First-principles data

formula, symmetry, case, method, remark, result
reaction Al(hfac)Cl* → Al(hfac)* + Cl* on Al-terminated θ-CuAl2(001), -, hfac: hexafluoroacetylacetonate, harmonic transition-state theory on r²SCAN+rVV10//rev-vdW-DF2, the same calculation in rev-vdW-DF2 missed its lab check on barriers, "log10 k_fwd (s⁻¹) at 200 °C 1.4; log10 k_fwd (s⁻¹) at 300 °C 3.4; log10 k_fwd (s⁻¹) at 400 °C 4.9; log10 of the reverse rate constant in s⁻¹ at 300 °C, per site at unit coverages 9.5"
diamond-cubic Ge, -, "V_Ge-F_i pair, net spin moment: 0 μB for charge +1, 1 μB for charge 0", HSE06 hybrid DFT, "the carrier changes its orbital on the way; from an extrapolated curve; such barriers missed their lab check, and real ones can be far lower", "electron capture barrier Eb (classical, CCD, initial charge state q = +1) 0.61 eV"
NiAl(110) + 13.0 F/nm² (adsorbed on the bare surface), -, "removal of one surface atom as NiF2(g), 0.92 nm² slab cell", RPBE//r²SCAN+rVV10, "not checked against measurements; a rebuilt layer, which a real surface needn't reach; an upper bound", "minimum removal energy over the sites sampled, any ligands coming from the surface 5.70 eV"
gaseous AuCl(C2H4), -, name: chloro(ethylene)gold, B2GP-PLYP-D3(BJ)//ωB97X-D3(BJ), not checked against measurements, vertical IP 9.72 eV; IE_ad 9.69 eV; vertical electron affinity EA_v 0.03 eV; electron affinity (adiabatic) 0.80 eV; anion VDE 2.18 eV
clean W(110), -, "ordered monolayer of the phosphonic acid C6H7O3P (R-PO(OH)2 → RPO3* + H2, R = phenyl), surface density 4.04 molecules per nm², 2 in each cell", r²SCAN+rVV10 on rev-vdW-DF2 geometries, this kind of calculation missed its lab check; such changes were mostly too negative, ΔWF upon coating -1.89 eV
polar Pca2₁ phase of Hf0.5Zr0.5O2 with 18.8 cat.% Bi and compensating vacancies on 4.69% of O sites, -, "zero external stress, single Hf13Zr13Bi6O61 SQS cell, concerted ferroelectric switching by O migration across the cation layers via Pbcm", HSE06 on r²SCAN+rVV10 geometries, not checked against measurements, polarization reversal barrier 146.6 meV per formula unit
gaseous Al(OiPr), -, name: isopropoxoaluminium, ωB97X-D3(BJ), -, distance between the aluminum and oxygen atoms 1.676 Å
diamond cubic Si, Fd-3m, "Se on Si's site next to interstitial N, charge +1, Cs symmetry, local vibrational mode: the highest of 3", r2SCAN meta-GGA, -, "harmonic wavenumber 1042 cm^-1; harmonic vibrational frequency (64-site supercell, single k-point) 1046 cm^-1; ν̃_harm (¹⁴N → ¹⁵N at the defect's N) 1013 cm^-1"
zinc-blende SiGe, #216, "V_Ge defect, ordered-alloy cell, N↑ − N↓ equivalent to 0 μB with defect charge 0 and 1 μB with defect charge -1", DD-r²SCAN, the same atoms are lower as another defect; the spin is unsure; such values missed their lab check, vertical emission energy for radiative capture of an electron by the defect in charge state 0 0.44 eV; Franck-Condon photoionization energy for electron release from charge -1 0.75 eV; vertical emission energy for radiative capture of a hole by the defect in charge state -1 0.35 eV; E_abs for hole photoemission to the valence band from q = 0 (vertical) 0.66 eV
5-layer stack of MoS2 in AbA BcB CaC AcA CbC stacking, -, "stacking sequence read from the bottom up, capital letters denote anions", rev-vdW-DF2, not checked against measurements, mean electrostatic potential at the atomic positions in layer 2 referenced to that in layer 1 (bottom layer counted first) -52.8 mV; mean electrostatic potential at the atomic positions in layer 3 referenced to that in layer 2 (bottom layer counted first) -63.1 mV; mean electrostatic potential at the atomic positions in layer 4 referenced to that in layer 3 (bottom layer counted first) -1.4 mV; mean electrostatic potential at the atomic positions in layer 5 referenced to that in layer 4 (bottom layer counted first) -69.8 mV
antipolar Pbca phase of ZrO2 with 3.12% cation-site Al and 1.56% anion-site F substitution, -, "cell and ions relaxed to zero stress, single Zr31AlO63F SQS cell", HSE06 on r²SCAN+rVV10 geometries, not checked against measurements, calculated Eg (counting any defect levels) 5.4 eV
MnP-type NiSi(010) / F (3.5 atoms/nm²) / MnP-type NiSi(010) stack, -, "lower layer first, close-packed rows parallel", r²SCAN + Landauer transport, this method missed its lab check on sharp joins of pure metals; an idealized interface, resistance–area product (RA) 1.54 fΩ m²; 1 − T̄ (T̄ = mean electron transmission probability) 46.2 %; conductance per area from the Landauer formula 0.2999 ×10¹⁵ S/m²
"thermal ALD of TiSi2 on Si-terminated C54-TiSi2(111) from TiBr4, then SiH2I2", -, "doses: 10 Pa for 2 s then 100 Pa for 10 s, with 5 s purges", a mean-field microkinetic model on r²SCAN+rVV10//rev-vdW-DF2 (worse than guessing on published processes), "this model missed its lab check; saturation is unsure, as dense layers rebuild the surface; no growth of TiSi2; that may be false, as this functional puts deposition too far uphill", "net GPC (Si, 100 °C) 0.00 atoms/nm²; net GPC (Ti, 100 °C) 0.00 atoms/nm²; net GPC (Si, 300 °C) 0.00 atoms/nm²; net GPC (Ti, 300 °C) 0.00 atoms/nm²"
the aqueous cleavage of the Si-O bond of SiF3-OSi(OSiH3)3 (a cluster model of SiO2) by HF with H3O⁺, -, "3 further explicit waters, etchant at 1 mol/L, its parts already together, associative path", ωB97M-V/SMD//B3LYP-D4, "this method missed its lab check; in ωB97M-V/SMD it lies below a neighboring minimum, so is no barrier from that side", Gibbs free energy of TS3 (H transfer) relative to the separated reactants at 25 °C 19.7 kJ mol⁻¹
a-SiO2 with OH coverage of 4.1 nm⁻², -, "intact adsorbed AlHMe2, adsorption density 0.69 nm⁻²", r²SCAN on r²SCAN+rVV10 geometries, "one small patch, and a learned potential made the glass; the surface is metastable, as it has a lower form; at best metastable, as a reacted form is lower", adsorbate-induced VL shift vs. the surface before adsorption 0.47 eV
gas-phase dissociative ionization e⁻ + Mo(tBu)F5 → Mo(tBu)F4 + F⁺ + 2 e⁻, -, -, B2GP-PLYP-D3(BJ)//ωB97X-D3(BJ), not checked against measurements, 0 K thermochemical threshold energy 20.69 eV
indium-doped 4H-SiC (P6_3mc) containing 3.0×10²¹ cm⁻³ of substitutional In_C (6.25% of that sublattice), -, "dopants: neutral and periodic, site: hexagonal, neighbors: 4 Si, lattice: undoped r2SCAN, site symmetry: 3m, SOC: off", LAK on r²SCAN geometries, "not checked against measurements; another form is close in energy, and other methods may prefer it", magnetic moment per impurity atom 0.20 Bohr magnetons; In magnetic moment 0.05 Bohr magnetons; magnetic moment on the atoms neighboring In 0.03 Bohr magnetons
gaseous NiPr2, -, name: diisopropylaminyl radical, ωB97M-V without VV10//ωB97X-D3(BJ), not checked against measurements, mean static electronic polarisability 12.9 Å3
the aqueous cleavage of the B-N bond of B(NH2)(OH)-NHB(NH2)2 (a cluster model of boron nitride) by acid hydrolysis with H3O⁺, -, "3 further explicit waters, etchant at 1 mol/L, associative path", LC-ωPBE-D3(BJ)/SMD//B3LYP-D4, "this method missed its lab check; the change with temperature is unreliable; probably overstates the barrier, as another protonated group would leave first", log10 of the pseudo-first-order Eyring rate constant per bond in s⁻¹ at 80 °C and 1 mol/L etchant 5.7; log10 of the pseudo-first-order Eyring rate constant per bond in s⁻¹ at 160 °C and 1 mol/L etchant 7.0
CoSi2, Fm-3m, "free-standing 1.88 nm thick (110) film, 10 atomic layers, 300 K, current along [1-10]", PBEsol on rescaled r²SCAN geometries, not checked against measurements, G_ball/W 16.3 G₀/nm; Sharvin conductance per unit area 0.673 ×10¹⁵ S/m²; Sharvin conductance per unit area relative to the bulk value 0.837; electrical conductivity normalized to the bulk value for the same constant relaxation time 0.720
polar o-ZrO2 co-doped on the cation sublattice with Mg (3.12%) and Mo (3.12%), -, "cell and ions relaxed to zero stress, single Zr30MgMoO64 SQS cell", r²SCAN+rVV10, -, unit-cell volume per cation site 33.76 Å3; avg. polar displacement of anions vs. ideal fluorite lattice sites 0.280 Å
an SnS-type monolayer of SnSe, -, "at -2% strain along the zigzag axis with the other axis held, relaxed from a polar start", HSE06 on r²SCAN+rVV10 geometries, not checked against measurements, valence band maximum relative to the vacuum above (at 0.78 of the way from Γ to X) -4.621 eV; vacuum-aligned CBM at fractional position 0.80 along Γ→Y (top-side vacuum reference) -3.191 eV
amorphous In-Ga-Zn oxide (In:Ga:Zn = 3:1:1), -, "O atom (bonded to 2 In and 2 Zn at 1.95 to 2.18 Å), defect-free, quenched sample 3", HSE06 on r²SCAN geometries, such values missed their lab check; a learned potential made the glass, ¹⁷O quadrupolar coupling constant C_Q -2.18 MHz
a-SiCN:H with 39 at.% H (modeled as Si36N22C28H54), -, "reaction Si-N + HCl → Si-Cl + H-N of one molecule with one Si-N bond, one bond picked for low ETS, r = 1.77 Å, attacked Si coordination: 2 N + 2 C, leaving N coordination: 1 H + 2 Si at 116°/118° to the bond", r²SCAN+rVV10, the glass is a bond-switching model; the molecule falls apart with no barrier; the attacked bond doesn't fully break, change in zero-point energy on reaction (from the free molecule and the empty glass) 0.20 eV